## Ca5B3N6 (#229)
r2SCAN+rVV10 results
calculated VBM–CBM gap: 0.0 eV

## Tl3TaTe4 (#217)
GGA-PBE results
formation enthalpy: -0.3 eV atom⁻¹

## Sc4CF6 (P-43m)
r2SCAN meta-GGA results
calculated density: 3.57 g/cm^3
energy relative to competing phases: 278 meV per atom
cohesive energy: 5.65 eV atom⁻¹
density of states at the Fermi energy: 0.05 per eV per atom

## CsAcMgTe3 (Cmcm)
GGA-PBEsol results
cell volume per atom: 41 A^3/atom